Compound	Symmetry	Theory	Remark	Total magnetic moment per atom [μ_B/atom]
NbSi4V	P2	r²SCAN	-	0.00
Gd2NiP2	P63/mmc	r²SCAN	the magnetic order is undecided	2.84
Fe8Co3	C2/m	r²SCAN	-	2.46
GeNa2O4Zn	Pc	r²SCAN	-	0.00
AlCoRh2	Fm-3m	r²SCAN	-	0.75
BaCCuF2O3	Pbcm	r²SCAN+U+rVV10	the magnetic order is undecided	0.12
S5Sc6Si	C2/m	r²SCAN	-	0.00
Lu3Te4	Cmmm	r²SCAN	-	0.00
Ga2Li3Mg	P6_3/mmc	r²SCAN	-	0.00
La2Be2O5	C2/c	r²SCANh	-	0.00
ordered AgIn0.5Ga0.5Te2	I-4	r²SCAN	-	0.00
Cr3NNb3	Fd-3m	r²SCAN	-	0.10
Li2Ni2N	P4/mmm	r²SCAN	the magnetic order is undecided	0.00
P4O8 (phosphorus tetroxide)	C2/c	HSE06+D3	-	0.00
SeTi4	P2/c	r²SCAN	-	0.00
BaBi2O6	P-31m	PBE0	-	0.00
CHf6O	P-31c	r²SCAN	-	0.00
AlFeMn	P6_3/mmc	r²SCAN+rVV10	-	1.98
BaHfN2	P4/nmm	r²SCAN+rVV10	-	0.00
cubic cadmium telluride	-	B3LYP	-	0.00
3R-calcium disilicide	-	optB86b-vdW	-	0.00
B3CrMn	Cmcm	r²SCAN	the magnetic order is undecided	0.00
Rb2Zn5As4	Cmcm	r²SCAN+rVV10	-	0.00
CoGeLu	Pnma	r²SCAN	-	0.00